Computed values

Al2TeSe4 (I4/m) (-3% uniaxial strain along [110], other dimensions held) was studied in evGW0@r2SCAN, where its computed bandgap equals 2.66 eV.
LaFCl2 (C2/c) was studied in SCAN0, where its computed bandgap equals 7.75 eV.
Nb6Mo3W (Amm2) was studied in DFT (PBEsol), where its computed bandgap equals 0.00 eV.
Within DFT-LDA, GeSiC (P3m1) (at 1.5 GPa) is found to have a computed bandgap of 0.00 eV.